Simulation summary

compound, space group, case, theory, remark, result, observed
rhombohedral Al₂PSb(11-20), R3m, 6.2 Å film, PET-MAD-S 1.6 (machine-learned potential), -, surface energy 0.70 J/m2, -
orthorhombic GeO₄Si(110), C222₁, 5.0 Å film, GGA-PBE, -, ionization energy 8.61 eV, -
trigonal zirconium tin sulfide ZrSnS₄, P-3m1, -, HSE, -, theoretical widest gap near the Fermi level 1.740 eV; theoretical gap between filled and empty levels 1.740 eV, -
Sb2SeTe2, Pm, -, PBE+D3(BJ), -, formation energy -0.17 eV/atom, -
alpha-O₅V₂, -, "free-standing 2D crystal, 1 layer", PBE+D3(BJ), -, ionization energy 8.79 eV, -
trigonal Al₂AsGaSb₂, P3m1, "Se(Sb) (next to 1 Al and 3 Ga), 1 in 8", HSE, doubtful, net spin moment of the cell 0.000 μB; largest spin moment on one atom 0.000 μB, -
monoclinic Ga₃SeTe₂, Cm, "free-standing 2D crystal, 1 layer", PBE+D3(BJ), doubtful, ionization energy 5.03 eV, -
orthorhombic CN₃Nb₃Ta, Pmm2, -, DFT-LDA, -, density of states within about 0.4 eV of the Fermi level 0.338 states/eV per atom, -
ReAg2Cl6, R-3, "sheet, 1 layer", DFT-LDA, -, theoretical band gap 0.38 eV, -
delta-Al₃Ni₂(0001), -, 4.9 Å film, GGA-PBEsol, -, surface energy 1.81 J/m2, -
MoSe₂Te₄W₂, -, free-standing 2D crystal, HSE06@PBE, -, theoretical band gap 1.55 eV, -
monoclinic BC₃Nb₆, C2, "neutral Va(Nb) (site 4 of 4), 30-atom cell, from the pure elements", optB88-vdW, doubtful: it includes the strain energy of another functional's geometry, formation energy 2.92 eV, -
LiSi2N3, Cmc21, "(110) surface, 13.7 Å film", PBE+D3, -, ionization energy 5.51 eV, -
trigonal indium gallium selenide InGa₇Se₈, P3m1, "neutral Va(Se) (site 1 of 8), 48-atom cell, from the pure elements", PBE+D3(BJ), -, formation energy 2.94 eV, -
tetragonal RhCuAl₂ intermetallic, P4/mmm, -, GGA-PBEsol, -, lattice constant a 2.971 Å; lattice constant c 5.958 Å; density 6.957 g/cm³; mean distance to the nearest neighbour 2.574 Å; shortest distance between two atoms 2.573 Å, -
α-Ga₂O₃(0001), -, 4.5 Å film, PBEsol+D3, -, ionization energy 6.09 eV, -
Sc2AlN3, Immm, "(001) surface, 9.2 Å film", DFT-LDA, -, theoretical band gap 0.80 eV, -
t-O₂Zr(100), -, 9.0 Å film, DFT-LDA, -, electron affinity 2.49 eV, O2Zr (phase not stated): electron affinity 2.4 eV
tetragonal copper tin oxide CuSnO₂, P4mm, "free-standing 2D crystal, 2 layers", LDA+U, doubtful, density of states within about 0.2 eV of the Fermi level 0.322 states/eV per atom, -
trigonal tungsten nitride WN, P3m1, "O(N), under +1.2% of biaxial strain in the (0001) plane, 1 in 18", AM05, doubtful: it includes the strain energy of another functional's geometry, substitution energy 0.10 eV, -
monoclinic Al₃BGaN₈Sc₃, Pm, -, r²SCAN, -, hole mass (harmonic mean over directions) 1.521 m_e, -
monoclinic GeNiPdSi, Pm, -, GGA-PBE, -, density of states within about 0.4 eV of the Fermi level 0.297 states/eV per atom, -
Sn2Ge3Si3, P3m1, -, DFT-LDA, -, formation energy 0.10 eV/atom, -
tetragonal lanthanum iron silicide LaFeSi(100), P4/nmm, 12.1 Å film, r²SCAN, doubtful, surface energy 1.46 J/m2, -
rhombohedral titanium manganese boride TiMn₂B₆, R-3m, "neutral Va(B), 36-atom cell, from the pure elements", MACE-MPA-0 (machine-learned potential), -, formation energy 0.93 eV, -
cubic O₃SrTi, -, "Ca(Sr), 1 in 8", r²SCAN, -, theoretical widest gap near the Fermi level 2.269 eV; theoretical gap between filled and empty levels 2.269 eV, undoped O3SrTi (Pm-3m): band gap 3.2 eV (bulk)
SrCH2O3Cl, C2/m, -, GGA-PBEsol, -, mean distance from Sr to its 6 nearest neighbours 2.586 Å, -
NbMn intermetallic, -, "film, in (010) orientation,, about 11 Å thick ({110} on the underlying cubic axes), with V for the outermost Mn", GGA-PBE, -, theoretical band gap 0.00 eV, -
tetragonal B₂CLuNi₂(100), I4/mmm, 3.4 Å film, AM05, -, work function 4.18 eV, -
tetragonal indium gallium phosphide In₅GaP₆, P-4m2, "neutral Ga(In) (site 3 of 3), 24-atom cell", HSEsol, -, theoretical widest gap near the Fermi level 1.430 eV; theoretical gap between filled and empty levels 1.430 eV, -
chalcopyrite AgGaS₂, I-42d, "neutral Ag(Ga), 32-atom cell, from the pure elements", r²SCAN, -, formation energy 3.28 eV, -
monoclinic AlAs₂Bi₂Ga₂In, Pm, -, r²SCAN, -, theoretical band gap 0.00 eV, -